First-principles data

otherwise H-terminated (110) face of diamond, reaction BH2* → BH* + H* (decomposition of an adsorbed fragment; the group's H moves to a surface C atom that is bonded to its site) at two bonded surface atoms (C-BH2 and bare C), slab area 1.07 nm² per cell by HSE06-D3(BJ)//r2SCAN+rVV10 with a CCSD(T) cluster correction (remark: r2SCAN+rVV10 missed its lab check on barriers; other bonds change too; the surface rearranged as it relaxed) => reaction barrier 1.39 eV, reverse activation energy 1.27 eV
β-phase Si3N4(0001) with mixed surface termination, 6.0 NH2 plus 6.0 NH per nm², etch step (*N)2SiF2 + H(g) → (*N)SiF2• + *NH (H• breaking the Si-N back bond, from the N side; once the site has reacted with 1 HF; the site also has a dative bond to *NH2), 1.50 nm^2 surface supercell by transition-state theory on rev-vdW-DF2//r2SCAN+rVV10 (remark: r2SCAN+rVV10 missed its lab check on barriers; semilocal DFT tends to lower or remove radicals' barriers) => log10 of the first-order rate constant in s⁻¹ for reaction of the adsorbed reactant at 25 °C 5.2
hydrogen-terminated silicon (111) with one Si-H bond per top-layer atom, etch step (*Si)3Si(OCH3) + HCl(g) → (*Si)2SiCl(OCH3) + *SiH (HCl breaking the Si-Si back bond), supercell cross-section 1.15 nm² by HSE06-D3(BJ)//r2SCAN+rVV10 (remark: r2SCAN+rVV10 missed its lab check on barriers) => forward barrier from the adsorbed state 1.94 eV, ΔETS vs. isolated reactants 1.57 eV, reverse activation energy 1.65 eV
bare (100) face of MgO, surface Mg atom (bonded to 5 O; 2.2 Å below the adsorbate-free surface's top heavy atom) beside reacted NF3 (split into FN (on Mg and O) and 2 × F (on Mg)), surface concentration Γ = 0.71 nm⁻² by r2SCAN on r2SCAN+rVV10 geometries (remark: other products may be lower) => Bader atomic charge q(Mg) in the electronic ground state 1.66 e, Bader charge on Mg in the core-hole state, including the charge of the hole 2.25 e